Calculated properties

Formula  Space group  System  experimental value  Method  Remark  Result
NaMnF4  No. 14  (001) surface, film 5.6 angstroms in thickness  -  GGA-PBE  -  surface energy σ 0.23 J/m2
alpha-aluminum oxide  -  (0001) surface, film 4.3 angstroms in thickness  bulk Al2O3 (α (sapphire), R-3c): band gap = 8.8 eV  HSE06@PBE  -  theoretical energy gap 5.07 eV
MgIn5  P-62m  (10-10) surface, 15.1 Å film  -  AM05  doubtful: the k-mesh, or the interpolation on it, may be too coarse  D(E) averaged from about 0.2 eV below to about 0.2 eV above EF 0.430 states/eV per atom
arsenic nitride (AsN)  No. 36  free-standing 2D crystal, thickness of 2 layers  -  HSE06@PBE  -  theoretical min. direct gap 2.653 eV
ScInGa2O6  No. 164  -  -  GGA-PBEsol  -  lowest ω_opt(Γ) (< 0 if imaginary) 95.31 cm^-1; one-third of the trace of the high-frequency dielectric tensor 4.503
HfNi2Si2  I4/mmm  (100) surface, 3.7 Å film  -  GGA-PBEsol  -  work function 4.49 eV
cesium triiodide (CsI3)  No. 62  (001) surface, film 10.5 angstroms in thickness  -  GGA-PBE  -  IP 6.04 eV
CuBiOTe  P4/nmm  (100) surface, 10.0 Å film  -  PBE+D3(BJ)  doubtful  D(E) averaged from about 0.2 eV below to about 0.2 eV above EF 0.083 states/eV per atom
ordered CdSe0.5Te0.5  No. 160  (11-20) surface, film 6.7 angstroms in thickness  -  GGA-PBEsol  -  average distance from each atom to its closest neighbor 2.633 Å; slab thickness between the outermost nuclei 4.999 Å; separation of the closest pair of atoms 2.568 Å
Cu3Sn  P63/mmc  (0001) surface, 8.6 Å film  -  GGA-PBE  -  D(E) averaged from about 0.2 eV below to about 0.2 eV above EF 0.286 states/eV per atom
chalcopyrite silver thiogallate  No. 122  (110) surface, film 4.1 angstroms in thickness  -  PBE0@PBE  -  IP 7.53 eV
cadmium(II) chloride (CdCl2)  No. 166  free-standing 2D crystal, thickness of 3 layers  -  LDA  -  CBM effective mass 0.36 m₀